DFT results

Q: What does r²SCAN give for gamma''-NbNi3 (I4/mmm) (+2% uniaxial strain along [001])?
A: The electronic density of states near the Fermi level (within about 0.2 eV) is 0.402 states/eV per atom, the Fermi velocity averaged over the Fermi surface is 4.184 10⁵ m/s, the strain-induced change in total energy is 3.289 meV/atom and the uniaxial stress σ (positive in tension) is 4.399 GPa.

Task: estimate the GGA-PBEsol result for SrCa$_{3}$Ga$_{2}$ (P4mm).
Answer: elastic stiffness coefficient c$_{44}$ 20.99 GPa, ħω_p (directional average) 3.951 eV, in-plane Drude plasma frequency 4.095 eV, intraband plasma energy for polarisation parallel to the c axis 3.647 eV, product of resistivity and electron mean free path, averaged over directions 16.83 10⁻¹⁶ Ω m² and product of resistivity and electron mean free path in the ab plane 17.01 10⁻¹⁶ Ω m²

Q: What does SevenNet-l3i5 (machine-learned potential) give for RuPtP (F-43m)?
A: The E$_{f}$ is -0.35 eV per atom.

Q: What does HSE06+D3(BJ) give for W2Mo2S7Se (P3m1)?
A: The E$_{f}$ is -1.00 eV per atom.

Task: estimate the PET-OMat-S (machine-learned potential) result for ScTiW (Imma) (remark: without LO-TO splitting).
Answer: maximum zone-center phonon frequency (no LO-TO splitting) 241 cm⁻¹

Task: estimate the LDA result for MoNbS2Se2 (Amm2).
Answer: electronic density of states near the Fermi level (within about 0.4 eV) 0.484 states/eV per atom

Task: estimate the LDA (VWN) result for EuAg$_{3}$Ga (I4mm).
Answer: electronic density of states near the Fermi level (within about 0.2 eV) 0.953 states/eV per atom, spin polarization P close to the Fermi level 52.78 % and largest local spin magnetic moment μ$_{spin}$ 6.715 μ_B

Q: What does HSE give for NaPtAgGe$_{2}$ (I$\bar{4}$m2)?
A: The compression modulus is 73 GPa.

Task: estimate the HSE result for Sn$_{3}$Ge$_{2}$SiN$_{8}$ (R3m) (at 3 GPa).
Answer: calculated minimum vertical band gap 2.108 eV

Task: estimate the PBEsol+DMFT result for NbVRu (I4mm).
Answer: calculated energy band gap 0.00 eV

Task: estimate the GGA-PBEsol result for ZrTa2Pd3Zn6 (Imm2) (remark: without LO-TO splitting).
Answer: maximum zone-center phonon frequency (no LO-TO splitting) 227 cm⁻¹

Task: estimate the GGA-PBEsol result for Ba$_{2}$MgO$_{2}$Cl$_{2}$ (C2/m).
Answer: calculated minimum vertical band gap 3.945 eV

Task: estimate the r²SCAN result for HfRu$_{2}$As$_{2}$ (I4/mmm).
Answer: lowest q = 0 optical phonon frequency ν$_{opt}$ (minus sign if imaginary) 43.75 cm⁻¹

Task: estimate the LDA result for KS$_{8}$ (I4/mmm) (remark: without LO-TO splitting).
Answer: maximum zone-center phonon frequency (no LO-TO splitting) 682 cm⁻¹

Q: What does WC give for Li7O2I3 (I4/mmm)?
A: The electron band mass is 0.79 m0.

Q: What does HSE give for Gd3AlC (Pm-3m)?
A: The electronic density of states near the Fermi level (within about 0.2 eV) is 0.285 states/eV per atom, the spin polarization P close to the Fermi level is -29.52 % and the largest local spin magnetic moment μ$_{spin}$ is 7.029 μ_B.